compound & space group & functional & mean first-shell distance ⟨R⟩ for the Nb site [Å] \\
\hline
niobium carbide Nb4C3 & C2/m & r²SCAN & 2.214 \\
Nb5Pt & C2/m & r²SCAN & 2.998 \\